Simulation summary

orthorhombic V₆Cr₅Ga (Immm) was studied in r2SCAN meta-GGA, where its electrons per atom (filled shells, V 3d) equals 3.9, its band centre from the Fermi level (filled shells, V 3d) equals -1.63 eV, its electrons per atom (filled shells, Cr 3d) equals 5.2, its band centre from the Fermi level (filled shells, Cr 3d) equals -1.65 eV, its electrons per atom (filled shells, Ga 4s) equals 1.2 and its band centre from the Fermi level (filled shells, Ga 4s) equals -7.32 eV. orthorhombic NbNiB (Cmcm) was studied in r2SCAN meta-GGA, where its electrons per atom (filled shells, Nb 4d) equals 4.2, its band centre from the Fermi level (filled shells, Nb 4d) equals -3.31 eV, its electrons per atom (filled shells, Ni 3d) equals 8.8, its band centre from the Fermi level (filled shells, Ni 3d) equals -1.98 eV, its electrons per atom (filled shells, B 2p) equals 2.5 and its band centre from the Fermi level (filled shells, B 2p) equals -4.64 eV. Within r2SCAN meta-GGA, monoclinic ordered K₀.₂Na₀.₈H (C2/m) is found to have an electrons per atom (filled shells, K 3p) of 6.0, a band centre from the valence band top (filled shells, K 3p) of -12.76 eV, an electrons per atom (filled shells, H 1s) of 1.6 and a band centre from the valence band top (filled shells, H 1s) of -0.70 eV. Within r2SCAN meta-GGA, trigonal La₃In₂Sn (P3̄m1) is found to have an electrons per atom (filled shells, In 5p) of 1.9, a band centre from the Fermi level (filled shells, In 5p) of -1.75 eV, an electrons per atom (filled shells, Sn 5s) of 1.4, a band centre from the Fermi level (filled shells, Sn 5s) of -7.25 eV, an electrons per atom (filled shells, Sn 5p) of 2.7 and a band centre from the Fermi level (filled shells, Sn 5p) of -1.90 eV. orthorhombic YRhZn (Cmcm) was studied in r2SCAN meta-GGA, where its electrons per atom (filled shells, Y 4d) equals 2.1, its band centre from the Fermi level (filled shells, Y 4d) equals -2.26 eV, its electrons per atom (filled shells, Rh 4d) equals 8.6, its band centre from the Fermi level (filled shells, Rh 4d) equals -2.38 eV, its electrons per atom (filled shells, Zn 3d) equals 10 and its band centre from the Fermi level (filled shells, Zn 3d) equals -7.32 eV. Within r2SCAN meta-GGA, MnGe (P63/mmc) is found to have an electrons per atom (filled shells, Mn 3d) of 5.7, a band centre from the Fermi level (filled shells, Mn 3d) of -2.76 eV, an electrons per atom (filled shells, Ge 4s) of 1.6, a band centre from the Fermi level (filled shells, Ge 4s) of -8.70 eV, an electrons per atom (filled shells, Ge 4p) of 3.1 and a band centre from the Fermi level (filled shells, Ge 4p) of -2.89 eV. Within r²SCAN+rVV10, rhombohedral ordered CdTe₀.₅S₀.₅ (R3m) is found to have an electrons per atom (filled shells, S 3p) of 5.2 and a band centre from the valence band top (filled shells, S 3p) of -2.98 eV. Within r2SCAN meta-GGA, orthorhombic La₃Ru₂Sn₇ (Cmmm) is found to have an electrons per atom (filled shells, Sn 5s) of 1.4, a band centre from the Fermi level (filled shells, Sn 5s) of -7.42 eV, an electrons per atom (filled shells, Sn 5p) of 2.5 and a band centre from the Fermi level (filled shells, Sn 5p) of -2.64 eV.